First-principles data

We ran r2SCAN with HSE06 band edges on a nitrogen atom occupying an oxygen lattice site in kyawthuite (bismuth antimonate) [#15] (site 8f at 0.19 0.46 0.68) and found that its zero-phonon line (ZPL) for electron capture at q = 0 is 2.22 eV, its Franck–Condon relaxation energy on electron trapping by the 0 charge state is 1.11 eV, its mean phonon energy ħω for electron capture at q = 0 is 46 meV, its lower limit of the Huang-Rhys parameter for electron capture at q = 0 is 24.2, its classical ΔE_b for nonradiative electron capture at charge 0 is 0.28 eV and its emission peak energy for radiative electron capture in charge state 0 is 1.11 eV. When Ag on Cd's site next to Cl on Te's site in zinc-blende CdTe [F-43m] is calculated with DFT-HSE06, the binding energy of the complex (isolated defects minus complex) for Ag(Cd)⁻¹ + Cl(Te)⁺¹ -> (Ag(Cd)-Cl(Te))⁰ is 0.53 eV. We ran DFT-r2SCAN on La2AuP2O(001) [#12] (O termination above La and, on the other side, P termination above Au) and found that its surface energy averaged over both terminations is 1.00 J/m² and its mean direction-averaged surface stress (tensile positive) is 0.7 N/m. When a germanium atom occupying an arsenic lattice site in CaAs [#189] (site 4h at 1/3 2/3 0.22) is calculated with r2SCAN+rVV10 with HSE06 band edges (remark: further charges may be stable), the (+1/0) defect level above the top of the valence band is 0.05 eV and the (+1/0) defect level below the bottom of the conduction band is 0.33 eV. When Sr2SnSbAs(10-1) [#11] (As termination above Sr) is calculated with r2SCAN+rVV10, the direction-averaged surface stress (tensile positive) is 0.6 N/m. When Zn on Ga's site in inverse spinel MgGa2O4 [Imma] (site 4e at 0 0.25 0.63) is calculated with r2SCAN with HSE06 band edges (remark: further charges may be stable), the photoluminescence linewidth at 300 K for recombination of a conduction-band electron with the defect in charge state 0 is 0.68 eV. When S on N's site in alpha-NaFeO2-type SrHfN2 [R-3m] (in the growth that favours it most) is calculated with r2SCAN with HSE06 band edges, the formation energy with the Fermi level at midgap is 1.84 eV. When barium monoferrite (BaFe2S4) is calculated with DFT-r2SCAN, the cell volume per atom is 23.0 A^3/atom. When a dilute Sc solute in SrRuO3 [Pnma] is calculated with DFT-r2SCAN (remark: it replaces Ru; with a chemical potential of -1.27 eV for the replaced atom), the heat of solution ΔH_sol from the pure element is -8.55 eV. When YMnAlO5(010) [#55] (half a layer of Y termination above half a layer of O, half a layer of O, half a layer of Y and Al) is calculated with r2SCAN+U, the surface relaxation Δz of the outer Y atoms (relative to the slab center, outward positive) is -0.23 Å. When ordered Mg0.5Zn0.5SiAs2 [#82] is calculated with DFT-r2SCAN, the shortest Si–As bond length is 2.36 Å, the shortest Zn–As bond length is 2.49 Å and the shortest Mg–As bond length is 2.57 Å. When cadmium on the indium site in AgCd2InSe4 [#121] (in the growth that favours it most) is calculated with r2SCAN+rVV10 with HSE06 band edges, the formation energy at the VBM for charge state +1 is 1.75 eV, the formation energy at the VBM for charge state 0 is 1.13 eV and the formation energy at the VBM for charge state -1 is 1.20 eV. When rutile-type calcium chloride(110) (Cl termination above Ca2Cl2, from the bulk band edges) is calculated with r2SCAN+rVV10, the ionisation energy is 8.26 eV. When germanium on the selenium site in Tl2GeSe3 [#2] (site 2i at 0.48 0.6 0.74) is calculated with r2SCAN+rVV10 with HSE06 band edges (remark: further charges may be stable), the photoluminescence linewidth at 300 K for recombination of a conduction-band electron with the defect in charge state +1 is 0.27 eV. When interstitial O in strontianite (SrCO3) [Pnma] (in the growth that favours it most) is calculated with r2SCAN with HSE06 band edges, the formation energy with the Fermi level at midgap is 2.51 eV. We ran DFT-r2SCAN on the (010) surface of Y3Co3Al [Cmcm] (ending in 2 Y over Co) and found that its magnetic moment within the atomic spheres of the uppermost Co atoms is 1.53 μ_B. We ran r2SCAN with HSE06 band edges on a praseodymium atom occupying a calcium lattice site in CaMg2As2 [#164] (in the growth that favours it most) and found that its formation energy at the VBM for charge state +1 is -1.16 eV and its formation energy at the VBM for charge state 0 is 0.44 eV. We ran DFT-r2SCAN on the (001) surface of Ti3Si [P42/n] (ending in Si (out of TiSi) over Ti (out of TiSi) and Ti) and found that its work function is 4.32 eV. When a pair made of a phosphorus atom occupying a selenium lattice site and a tungsten vacancy defect in 2H-tungsten diselenide is calculated with DFT-HSE06 (remark: P_Se–v_W(0) can rearrange into a lower defect; P_Se–v_W can rearrange into a lower defect), the (0/−1) defect level above the top of the valence band is 0.38 eV and the (0/−1) defect level below the bottom of the conduction band is 1.07 eV. We ran DFT-r2SCAN on LaAgIn2(001) [#63] (LaAg termination above In and, on the other side, In termination above In) and found that its surface energy averaged over both terminations is 0.95 J/m² and its mean direction-averaged surface stress (tensile positive) is 0.4 N/m. We ran DFT-HSE06 on Ba2Sr2Bi2O(100) [#139] (Ba2Sr2Bi2O termination above Ba2Sr2Bi2O, from the bulk band edges) and found that its ionisation energy is 3.29 eV. When a chromium atom occupying a magnesium lattice site in magnesium telluromolybdate (MgMoTeO6) [#18] is calculated with DFT-HSE06 (remark: further charges may be stable), the (+3/+1) defect level above the top of the valence band is 0.25 eV, the (+3/+1) defect level below the bottom of the conduction band is 3.94 eV, the (+1/0) defect level above the top of the valence band is 3.82 eV and the (+1/0) defect level below the bottom of the conduction band is 0.37 eV. We ran r2SCAN+rVV10 with HSE06 band edges on a rhenium atom occupying a molybdenum lattice site in bulk Janus 3R-molybdenum sulfide selenide (in the growth that favours it most) and found that its formation energy at the VBM for charge state +1 is 0.01 eV and its formation energy at the VBM for charge state 0 is 1.20 eV. We ran r2SCAN+rVV10 on MgInBr3(001) [#62] (Br termination above In) and found that its surface energy is 0.18 J/m².